Calculated properties

Within HSE06, CuZn<sub>2</sub>GaTe<sub>4</sub> (copper zinc gallium telluride) (space group I-42m, no. 121) is found to have a calculated electronic band gap of 1.8 eV.
TiMnCaSrO<sub>6</sub> (space group Pma2, no. 28) was studied in r2SCAN+U, where its magnetic moment per atom equals 0.0 μ_B/atom.
The (001) surface of HgC4F6 (space group P-1) was studied in r2SCAN+rVV10, where its ionization potential equals 6.2 eV.
Within r2SCAN+rVV10, the (110) PbSiTe<sub>2</sub> surface (space group Pm, no. 6) is found to have a surface formation energy of 0.3 J m-2.